DFT results

At the WC level, ZrNi2Si2 in I4/mmm, tetragonal (pressurized to 5 GPa) shows a DOS within ~0.2 eV of E_F of 0.595 states/eV per atom.